Calculated properties

Crystal, Space group, System, Theory, Result, expt.
tetragonal BiOI, -, -, r2SCAN, ε∞ 6.86, -
trigonal In3 Pt2, P-3m1, -, "r2SCAN, from the optical spectrum", free-carrier plasma energy 5.40 eV, -
rhombohedral F6 Hg3 Sn1, R-3, -, "r2SCAN with independent particles and HSE06's gap, at long wavelengths", independent-particle birefringence Δn in the long-wavelength limit 0.692; long-wavelength refractive index (IPA) 2.04, -
orthorhombic Ba1 Ge1 Ni2, Pmmn, -, r2SCAN, formation enthalpy -0.2 eV atom⁻¹, -
orthorhombic Ca1 In2 Pt1, Cmcm, -, r2SCAN, "flat-surface solar absorptance 41 %; −Re(ε)/Im(ε) at a wavelength of 633 nm 0.17; reflectance at 633 nm 55 %; T_vis (daylight, 10 nm thick film) 29 %; reflectance difference between polarizations at 633 nm 4 points; mean interband contribution to Im ε between 800 and 2500 nm 23.0", -
tetragonal Cs2 F4 Zn1, I4/mmm, -, r2SCAN+rVV10, static dielectric constant κ 7, -
tetragonal Li1 Na1 S1, P4/nmm, temperature: 300, Boltzmann equation in PET-MAD (on a structure that the potential relaxed and DFT didn't), "mean phonon thermal conductivity κph at 300 K from the Peierls-Boltzmann equation with a learned interatomic potential 3.80 W/(m K); lattice thermal conductivity along the most conductive direction at 300 K from the Boltzmann transport equation with a machine-learned potential 4.10 W/(m K); phonon thermal conductivity κph in the direction where it is lowest, from the Boltzmann equation with an ML potential at 300 K 3.30 W/(m K); lattice thermal conductivity anisotropy ratio κ_max/κ_min at 300 K (BTE, machine-learned potential) 1.24; orientation-averaged phonon thermal conductivity at 300 K excluding phonon-isotope scattering (BTE with MLIP force constants) 3.90 W/(m K); mean frequency-normalised phonon linewidth at 300 K from MLIP-based Boltzmann transport 3.0 %", -
cubic Li8 Pt1 Sr1, Fm-3m, -, r2SCAN, ω_max(Γ) without LO-TO splitting 477 cm⁻¹; minimum optical vibrational frequency -60 cm⁻¹, -
Sr2AlNbO6, Fm-3m, -, r2SCAN+rVV10, formation enthalpy -3.4 eV atom⁻¹, -
CaAlGe, P-6m2, -, r2SCAN, density ρ 3.39 g/cc; energy relative to competing phases 42 meV atom⁻¹; E_coh 3.71 eV atom⁻¹; density of states at the Fermi level 0.33 per eV per atom, -
trigonal S4 Sn1 Zr1, P-3m1, -, r2SCAN, ε∞ 7.41, -
hexagonal Ge1 Mg2 Rh3, P63/mmc, -, r2SCAN, net magnetization 0.0 Bohr magnetons per atom, -
tetragonal As1 Pd5 Sn1, P4/mmm, -, r2SCAN, net magnetization 0.0 Bohr magnetons per atom, -
trigonal Ni1 Po2, P-3m1, -, r2SCAN, density ρ 10.17 g/cc; energy relative to competing phases -43 meV atom⁻¹; E_coh 3.08 eV atom⁻¹; density of states at the Fermi level 0.57 per eV per atom, -
rhombohedral As1 Na8 Pd3, R3m, -, r2SCAN, formation enthalpy -0.2 eV atom⁻¹, -
trigonal Ag1 H2 Pd2, P-3m1, -, PBEsol, logarithmic average phonon frequency ω_log 14.7 meV; London magnetic penetration depth of the defect-free crystal 37 nm; coherence length ξ of the defect-free superconductor 2452 nm; twice the first moment of the Eliashberg function α²F(ω) 1317 meV², -
orthorhombic O4 Pt1 Ti1, Cmmm, -, r2SCAN, formation enthalpy -2.0 eV atom⁻¹, -
tellurobismuthite (Bi2Te3), -, -, r2SCAN with spin-orbit coupling, r2SCAN+SOC band gap 0.06 eV; topologically nontrivial band gap (r2SCAN) 0.06 eV, -
monoclinic Ba1 Se4 Zr2, P21/m, -, r2SCAN+rVV10, "current spin polarization (I_maj − I_min)/(I_maj + I_min) 0.0 %; r.m.s. velocity on the Fermi surface 3.88 10⁵ m/s; ωp,min over all directions 1.03 eV; resistivity–MFP product 28.9 10⁻¹⁶ Ω m²; ρ0λ along the optimal transport axis 19.1 10⁻¹⁶ Ω m²; ρλ along the worst axis 123.7 10⁻¹⁶ Ω m²", -
W3Be2B2, Imm2, -, r2SCAN, flat-surface solar absorptance 40 %; −Re(ε)/Im(ε) at a wavelength of 633 nm 0.00; reflectance at 633 nm 52 %; reflectance difference between polarizations at 633 nm 5 points; intermediate principal plasma energy normalized to the largest 0.83, -
ilmenite-type NaNbO3, R-3, -, "r2SCAN, of the electrons alone, at long wavelengths", refractive index n 1.935; linear birefringence 0.385, -
monoclinic B1 H4 Li1, Cc, -, r2SCAN, formation enthalpy -0.4 eV atom⁻¹, B1 H4 Li1 (Pnma): formation enthalpy -184 kJ/mol (298 K)
tetragonal Ca1 Cl2 F8, I422, -, HSE06, computed direct gap Eg^dir 5.35 eV, -
orthorhombic Ba2 O7 Ta2, Cmcm, -, r2SCAN+rVV10, formation enthalpy -3.3 eV atom⁻¹, -